Computed values

| compound | space group | functional | result |
|---|---|---|---|
| Ca2As | Fm-3m | r2SCAN+rVV10 | theoretical bandgap 0.00 eV |
| Mg2TiIr5B2 | P4/mbm | r2SCAN | average Bader volume per Mg atom 5.1 Å³; average Bader volume per Ti atom 8.4 Å³; average Bader volume per Ir atom 20.0 Å³; average Bader volume per B atom 6.5 Å³ |
| AuGaAl | P4/nmm | r2SCAN | atomic volume 18.4 Å3/atom |
| BaSr2I6 | C2/m | r2SCAN+rVV10 | hole mass along an axis tilted 19° from [10−1] 0.57 m0; hole eff. mass (b direction) 1.5 m0; hole mass along an axis tilted 22° from [101] 1.6 m0 |